r²SCAN predicts that Cu₆Ga₆Sn in Immm has a density of states at the Fermi level of 0.30 per eV per atom.
r2SCAN+rVV10 predicts that La₄BiSb₂Se in P2/m has a density of states at the Fermi level of 0.30 per eV per atom.
r²SCAN predicts that ErCo2Si2 in I4/mmm has a density of states at the Fermi level of 0.41 per eV per atom.
r²SCAN predicts that Ir₃Si₄ in Pnma has a density of states at the Fermi level of 0.11 per eV per atom.
r²SCAN gives La₂Zn₁₅In₂ in R3̄m a density of states at the Fermi level of 0.21 per eV per atom.
r²SCAN predicts that Pd₆GaSn₂ in P6̄2m has a density of states at the Fermi level of 0.33 per eV per atom.
r²SCAN gives TmCu4Al8 in I4/mmm a density of states at the Fermi level of 0.25 per eV per atom.
r²SCAN gives Sr₆Cr₉O₂S₂₂ in R3̄ a density of states at the Fermi level of 0.54 per eV per atom.
r²SCAN gives La₂YFeSn in P4/mmm a density of states at the Fermi level of 0.56 per eV per atom.
r²SCAN predicts that CaPd₆Al₁₂ in R3̄m has a density of states at the Fermi level of 0.22 per eV per atom.
r²SCAN gives Sr₂Mg₁₂In₇ in P3̄ a density of states at the Fermi level of 0.48 per eV per atom.
r²SCAN gives CaPd₄B in Pnma a density of states at the Fermi level of 0.29 per eV per atom.
r²SCAN gives Sc3CoB7 in Cmcm a density of states at the Fermi level of 0.34 per eV per atom.
r²SCAN gives TlMnTeO₆ in P312 a density of states at the Fermi level of 0.22 per eV per atom.
r²SCAN predicts that SrPtAgAl₅ in Imm2 has a density of states at the Fermi level of 0.26 per eV per atom.
r²SCAN predicts that VMo₄Rh₅ in Pmmm has a density of states at the Fermi level of 0.61 per eV per atom.